Simulation summary

1. single Cu adatom on Al(111) with 0.25 ML Si substituted into the top layer: RPBE (remark: not checked against measurements; the adatom is metastable, as it's lower once it enters or rearranges the surface; it's partly embedded in the top layer; the added element's arrangement is assumed) lowest hopping diffusion barrier 0.347 eV, energy barrier for the exchange mechanism with a surface atom 0.089 eV
2. single W adatom on Ru(0001) with 0.25 ML Sb substituted into the top layer: GGA-PBEsol (remark: not checked against measurements; the adatom is metastable, as it's lower once it enters or rearranges the surface; it may sink or react before it hops; the added element's arrangement is assumed) lowest hopping diffusion barrier 1.486 eV, energy barrier for the exchange mechanism with a surface atom 1.258 eV
3. single Ag adatom on Pt(111) with both in-plane lattice constants reduced by 1.5%: r2SCAN+rVV10 (remark: not checked against measurements; the program warned about an electronic state) lowest hopping diffusion barrier 0.113 eV
4. single Sn adatom on 4H-SiC(0001), with one H on each top Si atom: GGA-PBEsol (remark: the same calculation in r2SCAN+rVV10 missed its lab check on barriers) lowest hopping diffusion barrier 0.109 eV
5. isolated Y adatom on Rh(111): GGA-PBEsol (remark: the same calculation in r2SCAN+rVV10 missed its lab check on barriers) lowest hopping diffusion barrier 0.183 eV
6. isolated Sn adatom on Mo(100): GGA-PBEsol (remark: the same calculation in r2SCAN+rVV10 missed its lab check on barriers) lowest hopping diffusion barrier 1.259 eV, energy barrier for the exchange mechanism with a surface atom 1.481 eV
7. single Cu adatom on Ti(0001) with both in-plane lattice constants reduced by 1.5%: RPBE (remark: not checked against measurements) lowest hopping diffusion barrier 0.020 eV
8. a single Pd adatom on bare InAs(110): HSE06//r2SCAN+rVV10 (remark: the same calculation in r2SCAN+rVV10 missed its lab check on barriers; the adatom is metastable, as it's lower once it enters or rearranges the surface; it may sink or react before it hops; it lies within the top layers, so is no ordinary adatom) lowest hopping diffusion barrier 0.149 eV, adatom migration barrier for hopping in the second most favourable direction 0.781 eV
9. Na/H/Si(100)-(2×1) (single Na adatom, one H per dimer atom): HSE06//r2SCAN+rVV10 (remark: the same calculation in r2SCAN+rVV10 missed its lab check on barriers; may depend on the cell and k-mesh) lowest hopping diffusion barrier 0.066 eV, adatom migration barrier for hopping in the second most favourable direction 0.305 eV
10. isolated W adatom on Ta(110) under 1.5% biaxial tensile strain: RPBE (remark: not checked against measurements) lowest hopping diffusion barrier 0.822 eV
11. single Mn adatom on Au(111) with both in-plane lattice constants reduced by 3%: RPBE (remark: not checked against measurements; the adatom is metastable, as it's lower once it enters or rearranges the surface) lowest hopping diffusion barrier 0.021 eV
12. single Bi atom adsorbed on monolayer MoSe2: HSE06//r2SCAN+rVV10 (remark: the same calculation in r2SCAN+rVV10 missed its lab check on barriers) lowest hopping diffusion barrier 0.007 eV
13. isolated Ag adatom on a 1T-PtS2 monolayer: GGA-PBEsol (remark: the same calculation in r2SCAN+rVV10 missed its lab check on barriers) lowest hopping diffusion barrier 0.193 eV
14. isolated Mg adatom on a 1T-HfS2 monolayer: GGA-PBEsol (remark: the same calculation in r2SCAN+rVV10 missed its lab check on barriers) lowest hopping diffusion barrier 0.563 eV
15. isolated O adatom on Nb(110): RPBE (remark: the same calculation in r2SCAN+rVV10 missed its lab check on barriers) lowest hopping diffusion barrier 0.469 eV
16. isolated Cr adatom on clean m-ZrO2(-111): GGA-PBEsol (remark: the same calculation in r2SCAN+rVV10 missed its lab check on barriers; assumes that the spin changes freely along the path) lowest hopping diffusion barrier 1.197 eV
17. a single N adatom on bare TiC(100): rev-vdW-DF2 (remark: the same calculation in r2SCAN+rVV10 missed its lab check on barriers) lowest hopping diffusion barrier 0.726 eV
18. Co/Cu(111) (single Co adatom, 0.25 ML Cl): GGA-PBEsol (remark: not checked against measurements; the added element's arrangement is assumed) lowest hopping diffusion barrier 0.222 eV
19. isolated tantalum adatom supported on monolayer hexagonal BN: HSE06//r2SCAN+rVV10 (remark: the same calculation in r2SCAN+rVV10 missed its lab check on barriers; functionals disagree on its spin) lowest hopping diffusion barrier 0.251 eV
20. a single Ga adatom on graphene: GGA-PBEsol (remark: the same calculation in r2SCAN+rVV10 missed its lab check on barriers) lowest hopping diffusion barrier 0.137 eV
21. isolated W adatom on Zn(0001): r2SCAN+rVV10 (remark: this method missed its lab check on barriers) lowest hopping diffusion barrier 0.867 eV
22. isolated Pt adatom on Pd(100): GGA-PBEsol (remark: the same calculation in r2SCAN+rVV10 missed its lab check on barriers) lowest hopping diffusion barrier 1.096 eV, energy barrier for the exchange mechanism with a surface atom 0.677 eV
23. single P adatom on bare CoSi2(111), ending in a Si-Co-Si trilayer: rev-vdW-DF2 (remark: the same calculation in r2SCAN+rVV10 missed its lab check on barriers) lowest hopping diffusion barrier 0.311 eV
24. single Au adatom on Ag(111) with both in-plane lattice constants reduced by 1.5%: RPBE (remark: not checked against measurements) lowest hopping diffusion barrier 0.070 eV
25. isolated Pt adatom on Os(0001): GGA-PBEsol (remark: the same calculation in r2SCAN+rVV10 missed its lab check on barriers) lowest hopping diffusion barrier 0.358 eV
26. isolated Pb adatom on W(100): RPBE (remark: the same calculation in r2SCAN+rVV10 missed its lab check on barriers) lowest hopping diffusion barrier 0.643 eV, adatom migration barrier for hopping in the second most favourable direction 0.920 eV, energy barrier for the exchange mechanism with a surface atom 1.498 eV
27. single Co adatom on Ir(111) covered by one pseudomorphic Pt layer: RPBE (remark: not checked against measurements; the added element's arrangement is assumed) lowest hopping diffusion barrier 0.116 eV
28. single V atom adsorbed on the bare (001) surface of W2N in the tetragonal β-Mo2N structure: rev-vdW-DF2 (remark: the same calculation in r2SCAN+rVV10 missed its lab check on barriers; the adatom is metastable, as it's lower once it enters or rearranges the surface; it may sink or react before it hops; functionals disagree on its spin; the surface is metastable, as it has a lower form) lowest hopping diffusion barrier 0.853 eV
29. isolated Y adatom on clean β-Mo2N(001): RPBE (remark: the same calculation in r2SCAN+rVV10 missed its lab check on barriers) lowest hopping diffusion barrier 0.612 eV
30. single Co adatom on single-layer WSe2 with its in-plane lattice constant expanded by 1.5% in both directions: rev-vdW-DF2 (remark: the same calculation in r2SCAN+rVV10 missed its lab check on barriers; the adatom is metastable, as it's lower once it enters or rearranges the surface; it may sink or react before it hops) lowest hopping diffusion barrier 0.920 eV
31. Ag/H/Ge(100)-(2×1) (single Ag adatom, one H per dimer atom): r2SCAN+rVV10 (remark: this method missed its lab check on barriers; it lies within the top layers, so is no ordinary adatom; may depend on the cell and k-mesh) lowest hopping diffusion barrier 0.149 eV
32. single Nb atom adsorbed on monolayer WS2: rev-vdW-DF2 (remark: the same calculation in r2SCAN+rVV10 missed its lab check on barriers; a closer site of lower spin may have been missed; the adatom is metastable, as it's lower once it enters or rearranges the surface) lowest hopping diffusion barrier 0.697 eV